Relaxed structures from a DFT study of Fe on Ga's site at the perfect screw dislocation in GaAs (F-43m)

They can include metastable forms and reference structures, such as a clean host or a free molecule. Learned potentials proposed many of the starting structures, and made any amorphous part.

The defect in the dipole's cell (As288FeGa287, net moment 5 μB), relaxed in r2SCAN:
576
Lattice="21.2493 -19.6576 2.0034 20.655 19.6576 -2.0062 0 0 16.0337" pbc="T T T"
Ga 30.106 10.233 -0.972
As 27.775 9.466 -0.755
Ga 13.838 6.888 -0.676
As 13.839 9.341 -0.747
As 25.465 6.183 -0.562
Ga 16.153 10.173 -0.591
Ga 23.119 10.258 -0.57
As 16.156 12.63 -0.558
Ga 25.428 13.557 -0.592
As 18.511 6.127 -0.503
Ga 20.821 6.973 -0.487
As 20.799 9.432 -0.506
As 23.112 12.716 -0.504
Ga 18.467 13.47 -0.464
Ga 18.54 3.674 -0.359
As 18.44 15.927 -0.323
Ga 20.739 16.783 -0.295
Ga 40.732 0.401 0.026
As 20.662 19.233 -0.03
Ga 5.789 0.483 0.112
Ga 29.993 0.556 0.299
As 25.699 -3.656 0.387
Ga 14.122 -2.955 0.381
As 5.688 2.923 0.385
Ga 35.98 3.607 0.431
Ga 28.013 -2.809 0.471
As 33.673 2.733 0.603
Ga 8.004 3.696 0.62
As 11.853 -3.882 0.692
As 8.009 6.162 0.733
As 30.403 -6.946 0.838
Ga 11.811 -6.298 0.772
Ga 31.286 6.955 0.905
As 10.335 9.401 0.983
As 31.291 9.413 0.982
As 9.459 -6.969 1.119
Ga 10.329 6.939 1.063
Ga 32.712 -6.147 1.201
As 28.94 6.255 1.217
Ga 12.666 10.173 1.21
As 32.697 -3.662 1.294
As 12.727 2.784 1.331
Ga 28.95 3.833 1.294
Ga 26.613 10.28 1.292
As 15.015 6.09 1.375
Ga 24.301 7 1.449
As 17.347 9.387 1.42
As 24.293 9.455 1.421
As 26.615 12.741 1.364
Ga 14.983 13.448 1.43
Ga 7.04 -2.768 1.528
Ga 15.032 3.632 1.521
As 21.989 6.16 1.526
Ga 17.328 6.929 1.476
Fe 19.633 10.217 1.476
As 19.627 12.646 1.534
Ga 21.929 13.515 1.524
As 4.739 -3.64 1.585
Ga 35.031 -2.927 1.585
As 26.662 2.908 1.579
As 10.712 -0.568 1.659
As 19.711 2.852 1.681
Ga 22.012 3.704 1.667
As 21.899 15.969 1.682
As 34.889 -0.482 1.904
Ga 12.946 0.369 1.917
Ga 26.606 0.439 1.897
As 17.503 -0.452 2.023
As 24.339 -0.396 1.982
Ga 2.284 0.439 2.004
Ga 19.796 0.405 1.97
Ga 37.216 0.374 2.006
As 6.957 -0.332 2.095
As 20.008 -16.806 2.292
Ga 22.31 -15.953 2.308
As 22.196 -3.691 2.287
Ga 17.57 -2.903 2.274
Ga 24.496 -2.836 2.324
As 22.284 -13.499 2.444
As 19.921 -6.988 2.442
Ga 22.231 -6.144 2.445
As 15.27 -3.752 2.403
As 37.168 2.815 2.387
Ga 4.534 3.731 2.407
Ga 17.625 -12.744 2.491
Ga 24.595 -12.661 2.517
As 17.619 -10.286 2.542
As 24.593 -10.203 2.547
Ga 19.932 -9.444 2.492
Ga 15.28 -6.205 2.538
As 15.309 -13.585 2.59
As 26.91 -6.904 2.605
As 29.267 -3.627 2.611
Ga 10.612 -2.914 2.612
Ga 26.906 -9.36 2.679
As 9.176 3.013 2.722
Ga 32.476 3.637 2.742
Ga 12.966 -9.477 2.759
As 12.969 -7.027 2.773
Ga 29.241 -6.097 2.784
As 32.476 6.102 2.835
Ga 30.027 0.606 2.906
Ga 30.11 10.249 3.038
Ga 9.076 0.608 3.067
As 11.522 6.108 3.136
As 33.92 -7.033 3.199
Ga 8.288 -6.1 3.188
Ga 11.525 3.641 3.23
As 30.127 3.01 3.252
Ga 13.841 6.917 3.337
Ga 27.779 7.011 3.276
As 13.832 9.378 3.266
As 27.782 9.466 3.269
As 8.314 -3.629 3.362
Ga 31.565 -2.913 3.36
As 25.466 6.189 3.448
Ga 16.156 10.186 3.405
Ga 23.116 10.25 3.443
As 16.147 12.644 3.447
Ga 25.424 13.548 3.408
As 18.505 6.116 3.502
Ga 20.817 6.965 3.522
As 20.795 9.423 3.455
As 23.11 12.707 3.499
Ga 18.458 13.487 3.534
As 36.221 -3.755 3.569
Ga 3.545 -2.833 3.649
As 16.219 2.811 3.585
Ga 18.529 3.66 3.649
Ga 25.487 3.735 3.566
Ga 38.522 -2.906 3.697
As 23.185 2.89 3.689
As 18.425 15.942 3.689
Ga 20.727 16.792 3.719
As 38.455 -0.454 3.947
As 27.909 -0.333 3.878
As 3.386 -0.394 3.991
As 20.96 -0.423 3.998
Ga 16.265 0.372 3.967
Ga 23.237 0.441 3.969
Ga 40.748 0.403 4.001
As 20.636 19.241 3.995
As 13.937 -0.482 4.069
Ga 5.654 0.44 4.076
Ga 33.898 0.369 4.056
As 23.481 -16.771 4.287
Ga 18.826 -15.999 4.328
As 18.737 -3.726 4.293
Ga 21.037 -2.872 4.263
As 31.665 -0.568 4.314
Ga 18.761 -6.18 4.44
As 25.69 -3.639 4.391
Ga 14.078 -2.927 4.388
Ga 27.992 -2.768 4.446
As 5.71 2.908 4.395
As 18.8 -13.542 4.474
As 25.761 -13.473 4.528
Ga 21.113 -12.697 4.457
As 21.105 -10.24 4.498
Ga 23.419 -9.399 4.534
As 16.453 -7.022 4.528
As 23.41 -6.941 4.474
Ga 35.984 3.633 4.456
Ga 14.145 -12.763 4.641
Ga 16.457 -9.476 4.564
Ga 25.725 -6.098 4.564
As 33.679 2.784 4.643
Ga 28.075 -12.654 4.699
As 14.145 -10.311 4.712
As 28.076 -10.201 4.706
As 11.744 -3.662 4.678
Ga 7.998 3.833 4.68
Ga 11.759 -6.147 4.773
As 7.988 6.255 4.757
Ga 30.402 -9.423 4.936
As 30.411 -6.968 4.852
Ga 31.282 6.939 4.906
As 10.34 9.413 4.993
As 31.287 9.4 4.984
As 9.45 -6.946 5.136
Ga 10.334 6.955 5.07
Ga 32.764 -6.299 5.199
As 28.961 6.162 5.238
As 32.805 -3.883 5.279
Ga 12.667 10.184 5.254
Ga 26.604 10.29 5.298
As 12.721 2.734 5.369
Ga 28.956 3.696 5.353
As 15.013 6.073 5.379
As 17.325 9.375 5.426
As 24.292 9.449 5.431
As 26.599 12.742 5.375
Ga 7.06 -2.811 5.501
Ga 15.029 3.609 5.537
As 21.986 6.157 5.535
Ga 17.329 6.917 5.482
Ga 24.296 6.993 5.46
Ga 19.643 10.213 5.478
As 19.63 12.672 5.528
Ga 14.983 13.445 5.451
Ga 21.94 13.518 5.527
As 4.746 -3.656 5.585
Ga 35.075 -2.956 5.591
As 26.64 2.924 5.588
Ga 9.04 0.555 5.673
As 19.709 2.852 5.686
Ga 22.012 3.703 5.67
As 21.912 15.975 5.682
As 35.139 -0.506 5.933
Ga 19.779 0.402 5.946
Ga 26.741 0.484 5.861
As 17.498 -0.461 5.971
As 6.832 -0.39 6.026
As 24.437 -0.379 5.987
Ga 37.38 0.376 6.018
Ga 12.851 0.329 6.132
Ga 2.277 0.439 6.05
As 20.007 -16.808 6.295
Ga 22.31 -15.959 6.31
As 22.209 -3.681 6.303
Ga 17.56 -2.908 6.269
Ga 24.512 -2.822 6.341
As 15.261 -3.761 6.383
As 37.196 2.811 6.388
Ga 4.531 3.73 6.389
As 22.286 -13.504 6.45
Ga 17.63 -12.733 6.503
Ga 24.597 -12.663 6.526
Ga 19.937 -9.437 6.503
As 19.928 -6.981 6.455
Ga 15.276 -6.215 6.533
Ga 22.239 -6.137 6.457
As 15.316 -13.567 6.611
As 17.623 -10.277 6.556
As 24.589 -10.208 6.554
As 26.899 -6.928 6.607
As 29.223 -3.653 6.588
Ga 12.96 -9.483 6.732
Ga 26.907 -9.385 6.681
As 12.959 -7.028 6.72
As 9.171 2.869 6.654
Ga 29.22 -6.11 6.781
Ga 10.609 -3.015 6.825
Ga 32.433 3.643 6.784
As 31.648 -0.591 6.907
As 32.459 6.107 6.85
Ga 30.106 10.233 7.044
As 10.696 -0.59 7.083
As 11.508 6.102 7.139
Ga 8.267 -6.107 7.209
Ga 31.562 -3.017 7.164
Ga 11.48 3.639 7.205
As 33.914 -7.022 7.269
As 30.124 2.871 7.336
Ga 13.84 6.888 7.341
Ga 27.772 7.019 7.25
As 13.845 9.342 7.272
As 27.775 9.466 7.261
As 8.271 -3.65 7.402
Ga 16.158 10.177 7.419
Ga 23.124 10.262 7.45
Ga 25.429 13.558 7.424
As 18.511 6.124 7.513
As 25.465 6.182 7.454
Ga 20.821 6.965 7.531
As 20.811 9.421 7.49
As 16.155 12.633 7.457
As 23.114 12.718 7.511
Ga 18.464 13.474 7.544
As 36.215 -3.76 7.606
Ga 3.56 -2.825 7.65
As 16.242 2.817 7.601
Ga 25.482 3.727 7.602
Ga 38.513 -2.907 7.723
As 23.176 2.889 7.695
Ga 18.541 3.672 7.657
As 18.44 15.928 7.693
Ga 20.739 16.784 7.722
Ga 33.803 0.327 7.857
Ga 23.228 0.438 7.941
As 38.45 -0.46 8.02
As 3.486 -0.381 8.004
As 20.933 -0.418 7.991
As 27.785 -0.388 7.964
Ga 16.428 0.381 7.971
Ga 40.732 0.402 8.043
As 20.663 19.233 7.987
As 14.187 -0.504 8.056
Ga 5.789 0.483 8.129
As 23.474 -16.767 8.3
Ga 18.838 -15.989 8.337
As 18.722 -3.72 8.298
Ga 21.023 -2.867 8.266
Ga 29.993 0.556 8.316
Ga 18.751 -6.176 8.447
As 25.699 -3.655 8.404
Ga 14.122 -2.955 8.398
As 5.688 2.923 8.402
Ga 35.98 3.608 8.447
As 18.809 -13.537 8.481
As 25.764 -13.472 8.539
Ga 21.118 -12.696 8.463
As 21.108 -10.241 8.505
Ga 23.421 -9.402 8.544
As 16.44 -7.014 8.538
As 23.411 -6.947 8.485
Ga 28.013 -2.809 8.488
Ga 16.446 -9.472 8.574
Ga 25.725 -6.11 8.572
As 33.673 2.733 8.619
Ga 8.004 3.696 8.637
Ga 14.131 -12.747 8.654
Ga 28.072 -12.631 8.743
As 14.124 -10.284 8.72
As 28.077 -10.181 8.731
As 11.853 -3.882 8.709
Ga 11.811 -6.298 8.789
As 8.009 6.162 8.75
Ga 30.411 -9.411 8.947
As 30.404 -6.946 8.855
Ga 31.286 6.955 8.922
As 10.336 9.401 9
As 31.291 9.413 8.999
As 9.459 -6.969 9.136
Ga 10.33 6.94 9.08
Ga 32.712 -6.147 9.217
As 28.94 6.255 9.234
Ga 12.667 10.173 9.227
As 32.697 -3.662 9.311
As 12.727 2.784 9.347
Ga 28.95 3.833 9.311
Ga 26.616 10.28 9.309
As 15.018 6.091 9.392
As 17.324 9.378 9.443
As 24.296 9.455 9.438
As 26.616 12.742 9.38
Ga 14.982 13.448 9.447
Ga 7.04 -2.767 9.544
Ga 15.031 3.633 9.538
As 21.991 6.156 9.543
Ga 17.333 6.922 9.493
Ga 24.302 6.999 9.466
Ga 19.635 10.219 9.493
As 19.625 12.673 9.544
Ga 21.935 13.514 9.54
As 4.739 -3.639 9.602
Ga 35.031 -2.927 9.601
As 26.662 2.907 9.596
As 10.712 -0.568 9.676
As 19.711 2.851 9.698
Ga 22.013 3.7 9.684
As 21.899 15.967 9.698
As 34.889 -0.482 9.921
Ga 12.946 0.369 9.934
Ga 26.606 0.439 9.914
As 17.503 -0.453 10.04
As 24.339 -0.395 10
Ga 2.284 0.439 10.021
Ga 19.796 0.404 9.987
Ga 37.216 0.375 10.023
As 6.957 -0.332 10.112
As 20.008 -16.806 10.309
Ga 22.311 -15.952 10.324
As 22.195 -3.691 10.304
Ga 17.57 -2.904 10.291
Ga 24.496 -2.836 10.342
As 15.269 -3.752 10.42
As 37.169 2.815 10.404
Ga 4.534 3.731 10.423
As 22.284 -13.498 10.461
Ga 17.625 -12.744 10.508
Ga 24.596 -12.661 10.534
Ga 19.932 -9.444 10.508
As 19.921 -6.988 10.458
Ga 22.231 -6.144 10.462
As 15.309 -13.585 10.607
As 17.619 -10.285 10.559
As 24.593 -10.203 10.563
As 26.911 -6.904 10.622
Ga 15.28 -6.205 10.555
As 29.267 -3.627 10.628
Ga 10.612 -2.914 10.629
Ga 26.907 -9.36 10.696
As 9.176 3.013 10.739
Ga 12.966 -9.477 10.776
As 12.969 -7.027 10.79
Ga 29.242 -6.097 10.801
Ga 32.476 3.636 10.759
Ga 30.027 0.606 10.922
As 32.476 6.102 10.852
Ga 9.076 0.608 11.084
Ga 30.111 10.249 11.055
As 33.92 -7.033 11.216
Ga 8.289 -6.1 11.205
Ga 11.525 3.641 11.247
As 11.523 6.108 11.153
As 30.128 3.01 11.269
Ga 27.78 7.011 11.293
As 13.833 9.379 11.284
As 27.783 9.466 11.286
As 8.314 -3.629 11.379
Ga 31.565 -2.913 11.377
Ga 13.842 6.917 11.353
Ga 16.154 10.189 11.431
Ga 25.426 13.549 11.425
As 18.504 6.113 11.521
As 25.467 6.189 11.465
Ga 20.815 6.957 11.537
As 20.808 9.412 11.494
Ga 23.121 10.253 11.458
As 16.145 12.645 11.466
As 23.113 12.709 11.517
As 36.221 -3.755 11.586
As 16.218 2.81 11.602
Ga 25.488 3.734 11.583
Ga 18.456 13.482 11.557
Ga 38.522 -2.906 11.714
Ga 3.544 -2.833 11.666
As 23.184 2.89 11.707
Ga 18.529 3.658 11.666
As 18.426 15.938 11.705
Ga 20.727 16.791 11.736
As 27.909 -0.333 11.895
As 38.455 -0.454 11.964
As 3.386 -0.394 12.008
As 20.96 -0.422 12.015
Ga 16.264 0.372 11.983
Ga 23.237 0.441 11.986
Ga 40.748 0.402 12.018
As 20.636 19.24 12.011
As 13.937 -0.483 12.085
Ga 5.653 0.44 12.093
Ga 33.899 0.368 12.073
As 23.481 -16.77 12.304
Ga 18.826 -15.999 12.345
As 18.737 -3.726 12.31
Ga 21.037 -2.871 12.28
As 31.665 -0.568 12.33
As 25.69 -3.638 12.408
Ga 14.078 -2.927 12.405
As 5.71 2.908 12.411
As 18.8 -13.542 12.491
As 25.761 -13.473 12.545
Ga 21.113 -12.697 12.474
As 21.105 -10.24 12.515
As 16.453 -7.022 12.545
As 23.41 -6.941 12.491
Ga 18.761 -6.18 12.457
Ga 27.993 -2.768 12.463
Ga 35.984 3.632 12.473
Ga 16.457 -9.476 12.581
Ga 23.419 -9.399 12.551
Ga 25.726 -6.098 12.581
Ga 14.145 -12.763 12.658
Ga 28.075 -12.654 12.716
As 14.145 -10.311 12.729
As 28.076 -10.201 12.722
As 11.744 -3.662 12.695
As 33.68 2.784 12.66
Ga 7.997 3.833 12.697
Ga 11.759 -6.147 12.79
As 7.987 6.255 12.774
As 30.411 -6.968 12.869
Ga 31.282 6.939 12.923
Ga 30.402 -9.423 12.952
As 10.338 9.412 13.01
As 31.288 9.4 13.001
Ga 10.333 6.955 13.086
As 9.451 -6.945 13.153
Ga 32.764 -6.298 13.216
As 32.805 -3.883 13.296
As 28.961 6.163 13.255
Ga 12.664 10.183 13.268
Ga 26.604 10.29 13.315
As 12.721 2.734 13.385
Ga 28.956 3.696 13.37
As 15.013 6.073 13.396
As 17.325 9.376 13.449
As 24.293 9.449 13.446
As 26.599 12.741 13.393
Ga 7.06 -2.81 13.518
Ga 17.328 6.917 13.501
Ga 24.296 6.993 13.477
Ga 19.643 10.213 13.503
As 19.63 12.671 13.55
Ga 14.983 13.444 13.472
Ga 21.941 13.518 13.546
As 4.746 -3.656 13.602
Ga 35.075 -2.957 13.608
As 26.64 2.924 13.605
Ga 15.028 3.609 13.553
As 21.985 6.158 13.55
Ga 9.04 0.555 13.69
As 19.709 2.852 13.703
Ga 22.011 3.704 13.689
As 21.912 15.974 13.699
Ga 26.742 0.484 13.878
As 17.498 -0.46 13.988
As 35.139 -0.507 13.95
As 6.832 -0.389 14.042
As 24.437 -0.379 14.004
Ga 19.779 0.402 13.964
Ga 37.381 0.375 14.036
Ga 12.851 0.328 14.149
Ga 2.276 0.439 14.067
As 20.007 -16.808 14.312
Ga 22.309 -15.959 14.327
As 22.209 -3.681 14.32
Ga 17.56 -2.908 14.285
As 15.262 -3.761 14.4
Ga 24.512 -2.822 14.358
As 37.196 2.81 14.405
Ga 4.53 3.73 14.405
As 22.286 -13.504 14.467
Ga 17.63 -12.734 14.52
Ga 24.597 -12.663 14.543
Ga 19.937 -9.437 14.52
As 19.928 -6.981 14.472
Ga 22.239 -6.137 14.474
As 15.316 -13.568 14.628
As 17.623 -10.277 14.573
As 24.589 -10.208 14.571
As 26.9 -6.928 14.624
Ga 15.276 -6.214 14.55
As 29.223 -3.653 14.605
Ga 12.96 -9.483 14.749
Ga 26.907 -9.386 14.698
As 12.959 -7.028 14.737
As 9.17 2.869 14.67
Ga 29.22 -6.11 14.798
Ga 10.609 -3.015 14.842
Ga 32.433 3.643 14.801
As 31.648 -0.591 14.923
As 32.459 6.107 14.867
As 10.696 -0.59 15.1
Ga 8.267 -6.107 15.226
Ga 31.562 -3.017 15.181
Ga 11.479 3.639 15.222
As 11.507 6.101 15.155
As 33.914 -7.022 15.287
Ga 27.772 7.02 15.267
As 8.271 -3.65 15.419
As 30.124 2.871 15.353
As 36.215 -3.76 15.624
As 16.242 2.817 15.618
Ga 25.482 3.728 15.619
Ga 38.514 -2.911 15.738
Ga 3.56 -2.826 15.667
As 23.175 2.89 15.713
Ga 33.803 0.327 15.873
As 38.451 -0.463 16.037
As 3.486 -0.382 16.021
As 20.933 -0.418 16.008
As 27.785 -0.388 15.981
Ga 16.428 0.381 15.987
Ga 23.228 0.439 15.959
As 14.187 -0.504 16.073
As 23.474 -16.768 16.316
As 18.722 -3.72 16.315
Ga 21.023 -2.867 16.283
Ga 18.838 -15.989 16.354
As 18.809 -13.537 16.498
Ga 21.118 -12.696 16.48
As 21.108 -10.241 16.522
As 23.411 -6.947 16.501
Ga 18.751 -6.175 16.464
As 25.764 -13.472 16.556
Ga 16.446 -9.472 16.591
Ga 23.421 -9.402 16.56
As 16.44 -7.014 16.554
Ga 25.725 -6.11 16.589
Ga 14.131 -12.747 16.671
As 14.125 -10.284 16.737
As 28.076 -10.182 16.748
Ga 28.071 -12.631 16.76
Ga 30.409 -9.411 16.964
